chlorine-on-oxygen substitutional defect in Ga<sub>2</sub>O<sub>3</sub> (amorphous), at an O site originally bonded to Ga at 1.81 Å, Ga at 1.89 Å, Ga at 1.90 Å; HISS (remark: a learned potential made the glass; not checked against measurements; one site in one model; one of its charges may have a lower form; the ion has left its site, so it's more like an interstitial near a neutral vacancy; includes a lasting rearrangement of the glass); transition level ε(+1/-1) measured down from the CBM: 0.50 eV
F_O in amorphous Ga-Zn oxide (Ga:Zn = 1:1), at an O site originally bonded to Ga at 1.83 Å, Ga at 1.84 Å, Zn at 1.98 Å; hybrid DFT (HSE06) (remark: a learned potential made the glass; not checked against measurements; one site in one model; one of its charges may have a lower form; includes a lasting rearrangement of the glass); transition level ε(+1/-1) measured down from the CBM: -0.15 eV
F_O in amorphous In-Zn oxide (In:Zn = 1:3), mean over sites; DD-PBE0 (remark: a learned potential made the glass; not checked against measurements; some sites trap no further electrons; some of its traps are shallow in r2SCAN, and may ionise in a larger cell); transition level ε(+1/-1) measured down from the CBM: -1.03 eV
interstitial O in a non-crystalline In-Ga-Zn mixed oxide (In:Ga:Zn = 1:2:1 by moles of metal), at a site where it rests at charge 0 as a peroxide ion, with O bonded to Ga at 1.93 Å, Zn at 1.99 Å, and O bonded to Ga at 1.84 Å; hybrid DFT (HSE06) (remark: a learned potential made the glass; not checked against measurements, and a related check on crystals missed; the RPA puts such levels lower in energy; one site in one model); transition level ε(0/-2) measured down from the CBM: 1.17 eV
single O<sub>2</sub> molecule in an interstitial position in amorphous 1:2 Ga-Zn oxide, at a site beside a void where it rests at charge 0 as a triplet O2 molecule, with O bonded to Zn at 2.46 Å, and O bonded to Zn at 2.36 Å; DFT (r2SCAN) (remark: a learned potential made the glass; not checked against measurements, and a related check on crystals missed; one site in one model); transition level ε(0/-2) measured down from the CBM: 0.62 eV; transition level ε(0/-1) measured down from the CBM: 0.86 eV; transition level ε(-1/-2) measured down from the CBM: 0.38 eV
interstitial H in amorphous SnO2, mean over samples; HISS (remark: a learned potential made the glass; not checked against measurements; some of its traps are shallow in r2SCAN, and may ionise in a larger cell); CTL (+1/-1) depth from the CBM, most stable site at each charge: -0.37 eV
interstitial H in amorphous Sn-Zn oxide (Sn:Zn = 2:1), mean over sites; DFT (r2SCAN) (remark: a learned potential made the glass; not checked against measurements; the RPA puts such levels lower in energy); charge transition level ε(+1/-1) below the CBM with the -1 state restricted to the hydride: -1.35 eV
ferroelectric LiNbO3 (R3c), Si on O's site; hybrid DFT (HSE06) (remark: a charge may not be stable; the host's gap is unsure); transition level ε(-1/-2) measured down from the CBM: 0.14 eV
interstitial O in a-InGaZnO<sub>4</sub> at a reduced density of 5.53 g/cm³, at a site where it rests at charge 0 as a peroxide ion, with O bonded to Ga at 1.94 Å, In at 2.19 Å, and O bonded to Ga at 2.02 Å, In at 2.14 Å; hybrid DFT (HSE06) (remark: a learned potential made the glass; not checked against measurements, and a related check on crystals missed; the RPA puts such levels lower in energy; one site in one model); transition level ε(0/-2) measured down from the CBM: 1.13 eV
single O<sub>2</sub> molecule in an interstitial position in amorphous 2:1 Ga-Zn oxide, at a site beside a void where it rests at charge 0 as a triplet O2 molecule, with O bonded to no metal, and O bonded to no metal; DD-PBE0 (remark: a learned potential made the glass; not checked against measurements, and a related check on crystals missed; one site in one model); transition level ε(0/-2) measured down from the CBM: 1.60 eV; transition level ε(0/-1) measured down from the CBM: 1.44 eV; transition level ε(-1/-2) measured down from the CBM: 1.76 eV
V_O in a-In-Ga-Zn-O (In:Ga:Zn = 2:1:1), mean over sites; hybrid DFT (HSE06) (remark: a learned potential made the glass; not checked against measurements; the RPA puts such levels lower in energy; some of its traps are shallow in r2SCAN, and may ionise in a larger cell); transition level ε(+2/0) measured down from the CBM: -0.29 eV
single O<sub>2</sub> molecule in an interstitial position in amorphous 1:5 In-Ga oxide, at a site beside a void where it rests at charge 0 as a triplet O2 molecule, with O bonded to In at 2.55 Å, and O bonded to no metal; HISS (remark: a learned potential made the glass; not checked against measurements, and a related check on crystals missed; one site in one model); transition level ε(-1/-2) measured down from the CBM: 1.23 eV
interstitial O in a non-crystalline In-Ga-Zn mixed oxide (In:Ga:Zn = 3:1:1 by moles of metal), at a site where it rests at charge 0 as a peroxide ion, with O bonded to Zn at 1.97 Å, Ga at 2.04 Å, and O bonded to In at 2.09 Å, In at 2.19 Å; DFT (r2SCAN) (remark: a learned potential made the glass; not checked against measurements, and a related check on crystals missed; a single hole may be bound too weakly; one site in one model; includes a lasting rearrangement of the glass); transition level ε(0/-1) measured down from the CBM: -0.07 eV; transition level ε(0/-1) measured from the VBM: 1.21 eV; transition level ε(-1/-2) measured from the VBM: 0.26 eV
N on O's site in amorphous In-Zn oxide (In:Zn = 1:2), at an O site originally bonded to Zn at 1.94 Å, In at 2.17 Å, In at 2.17 Å, Zn at 2.32 Å; HSE06 (relaxed in HSE06) (remark: a learned potential made the glass; not checked against measurements, and a related check on crystals missed; the RPA puts such levels lower in energy; one site in one model; includes a lasting rearrangement of the glass); transition level ε(+1/-1) measured down from the CBM: 0.68 eV
an O vacancy in amorphous In-Hf oxide (In:Hf = 5:1), mean over 6 sites with 4 In around the O site; hybrid DFT (HSE06) (remark: a learned potential made the glass; not checked against measurements; the RPA puts such levels lower in energy; leaves out sites that trap nothing; some of its traps are shallow in r2SCAN, and may ionise in a larger cell); transition level ε(+2/0) measured down from the CBM: -0.44 eV; CTL (+2/0) depth from the CBM, including any downhill hop at each charge: -0.55 eV; E<sub>C</sub> − ε(+2/0), both charge states at one site: 0.20 eV
interstitial O in amorphous In-Zn-O with an In/Zn atomic ratio of 2/1, at a site where it rests at charge 0 as a peroxide ion, with O bonded to In at 2.21 Å, In at 2.37 Å, and O bonded to In at 2.18 Å, In at 2.18 Å; DD-PBE0 (remark: a learned potential made the glass; not checked against measurements, and a related check on crystals missed; one site in one model; includes a lasting rearrangement of the glass); transition level ε(0/-2) measured down from the CBM: 0.86 eV; transition level ε(0/-2) measured from the VBM: 1.73 eV
Cl on O's site in amorphous In-Ga-Zn oxide (In:Ga:Zn = 2:3:1), mean over sites; DD-PBE0 (remark: a learned potential made the glass; not checked against measurements; some of its traps are shallow in r2SCAN, and may ionise in a larger cell); transition level ε(+1/-1) measured down from the CBM: -0.13 eV
trigonal Te (P3121), interstitial Mo; DD-RSH-CAM (remark: an unsure finite-size correction; a lower state may be missing; spin-orbit coupling matters here, and is left out; less sure for a partly filled d or f shell; a charge may not be stable; this method missed its lab check); transition level ε(+2/+1) measured down from the CBM: 0.26 eV; transition level ε(+1/0) measured down from the CBM: 0.11 eV
antimonselite (Sb<sub>2</sub>Se<sub>3</sub>), Ga-on-Sb substitution, on the 4c site with 5 Se neighbours at a mean 2.84 Å; DD-RSH-CAM (remark: a charge may not be stable; a lower state may be missing); transition level ε(0/-2) measured down from the CBM: 0.13 eV
2H-MoS<sub>2</sub> (No. 194), Na-on-Mo substitution; DD-RSH-CAM (remark: a lower state may be missing); transition level ε(-1/-2) measured down from the CBM: 0.49 eV
ferroelectric LiTaO3 (R3c), Gd on Li's site; DD-RSH-CAM (remark: 4f levels left out); transition level ε(+2/+1) measured down from the CBM: 0.33 eV
Fe adatom on free-standing monolayer h-BN; hybrid DFT (HSE06) (remark: the conduction band edge is a weakly bound state; such values missed their lab check); transition level ε(+1/0) measured down from the CBM: 4.27 eV; transition level ε(0/-1) measured down from the CBM: 0.36 eV
interstitial H in amorphous In-W oxide (In:W = 5:1), 165-atom sample no. 1; hybrid DFT (HSE06) (remark: a learned potential made the glass; not checked against measurements; the RPA puts such levels lower in energy); depth of the (+1/-1) level below the conduction band edge with each charge state at its most stable site and only the hydride counted at -1: -0.69 eV; CTL (+1/-1) depth from the CBM, most stable site at each charge: -0.21 eV
N_O in amorphous In-Zn oxide (In:Zn = 5:1), at an O site originally bonded to In at 2.04 Å, In at 2.07 Å, In at 2.11 Å; HISS (remark: a learned potential made the glass; not checked against measurements, and a related check on crystals missed; a single hole may be bound too weakly; one site in one model; includes a lasting rearrangement of the glass); transition level ε(0/-1) measured down from the CBM: -0.10 eV; transition level ε(0/-1) measured from the VBM: 2.85 eV
single N-for-O substitution in an amorphous oxide with cation composition In:Ga:Zn = 4:1:1, at an O site originally bonded to In at 2.04 Å, In at 2.09 Å, In at 2.12 Å; HSE06 (relaxed in HSE06) (remark: a learned potential made the glass; not checked against measurements, and a related check on crystals missed; one site in one model); transition level ε(+1/0) measured down from the CBM: 0.26 eV; transition level ε(+1/-1) measured from the VBM: 2.12 eV; transition level ε(+1/0) measured from the VBM: 2.07 eV
rutile TiO<sub>2</sub> (No. 136), P interstitial defect; DD-RSH-CAM (remark: a lower state may be missing; an unsure finite-size correction; this method missed its lab check); transition level ε(+5/+4) measured down from the CBM: 0.32 eV
interstitial O in a non-crystalline In-Ga-Zn mixed oxide (In:Ga:Zn = 1:3:2 by moles of metal), at a site where it rests at charge 0 as a peroxide ion, with O bonded to Ga at 1.94 Å, Ga at 2.12 Å, and O bonded to Zn at 2.02 Å, Ga at 2.16 Å, Zn at 2.19 Å; DD-PBE0 (remark: a learned potential made the glass; not checked against measurements, and a related check on crystals missed; one site in one model); transition level ε(0/-2) measured down from the CBM: 2.20 eV; transition level ε(0/-2) measured from the VBM: 1.72 eV
interstitial H in amorphous In-Sn-Zn oxide (In:Sn:Zn = 4:1:1), mean over sites; HSE06 (relaxed in HSE06) (remark: a learned potential made the glass; not checked against measurements; the RPA puts such levels lower in energy); charge transition level ε(+1/-1) below the CBM with the -1 state restricted to the hydride: -1.33 eV
interstitial H in amorphous In-Ga-Sn oxide (In:Ga:Sn = 1:1:1), mean over sites; HSE06 (relaxed in HSE06) (remark: a learned potential made the glass; not checked against measurements; the RPA puts such levels lower in energy); charge transition level ε(+1/-1) below the CBM with the -1 state restricted to the hydride: -1.17 eV
GeSi3 (P-4m2), Rh on Si's site, an ordered alloy, on the 1c site with 4 Si neighbours at a mean 2.36 Å; DD-RSH-CAM (remark: less sure for a partly filled d or f shell; a charge may not be stable; this method missed its lab check); transition level ε(0/-1) measured down from the CBM: 0.22 eV
interstitial H in amorphous In-Hf-Zn oxide (In:Hf:Zn = 3:1:2), 145-atom sample no. 2; HISS (remark: a learned potential made the glass; not checked against measurements); depth of the (+1/-1) level below the conduction band edge with each charge state at its most stable site and only the hydride counted at -1: -0.39 eV; CTL (+1/-1) depth from the CBM, most stable site at each charge: -0.39 eV
Cl on O's site in amorphous In-Ga-Zn oxide (In:Ga:Zn = 1:3:6), at an O site originally bonded to Ga at 1.82 Å, Ga at 1.83 Å, Zn at 1.98 Å; HSE06 (relaxed in HSE06) (remark: a learned potential made the glass; not checked against measurements; one site in one model; one of its charges may have a lower form; the ion has left its site, so it's more like an interstitial near a neutral vacancy; includes a lasting rearrangement of the glass); transition level ε(+1/-1) measured down from the CBM: -0.02 eV